{"formula": "CuBe2GaTe4", "sg": "I-42m", "xc": "r2SCAN+rVV10", "largest eigenvalue of κ_lat (r2SCAN, phonon BTE, T = 300 K) [W m⁻¹ K⁻¹]": 22.59}